Crystal & Case & Method & Remark & Vertical charge transition level (charge 0 to -1) above the valence-band maximum of 4H-SiC [eV] & Relaxation energy after the vertical transition from charge 0 to -1 [eV] & ΔQ between the relaxed geometries of charge states 0 and -1 [amu^½ Å] \\
\hline
Hf_Si near the interface of SiO$_{2}$ with the polar (0001) and (000-1) faces of 4H-SiC & 2.5 Å into the amorphous SiO2 from interface 2, the C face, (000-1), of 4H-SiC against SiO2, at a site bonded to 1 C + 3 O & DFT-HSE06 & one site in one model; a metastable level; includes a wider rearrangement of the stack; its rebonding leaves an atom further out short of a bond; this method missed its lab check; includes rebonding & 3.84 & 2.52 & 5.6 \\